First-principles data

| crystal | case | method | d$_{min}$(Pb–S) [Å] |
|---|---|---|---|
| individual Pb atom on a free-standing 1H-WS$_2$ membrane with a defect cut from its upper face by removing one W and three S atoms bonded to it | relaxed adsorption geometry, approach from above | r2SCAN+rVV10 | 2.94 |